DFT results

A (112) slab of NbPd6Al (space group P4/mmm) was studied in r2SCAN, where its E_surf equals 1.57 J m-2.